Calculated properties

When Ta<sub>2</sub>W<sub>3</sub> in No. 123 is calculated with PBEsol (remark: without LO-TO splitting), the ω<sub>max</sub>(Γ) is 206 1/cm.